DFT results

We ran r²SCAN with semicore states on an In atom (bonded to 6 O at 2.09 to 2.29 Å) (the higher in coupling of 2 such) in a-InGaZnO4 obtained at a quenching rate of 3 K ps⁻¹ (no defects, quench #8) (remark: such values missed their lab check, which had only other elements; a learned potential made the glass) and found that its ¹¹⁵In nuclear quadrupole coupling constant (C_Q) is 138 MHz.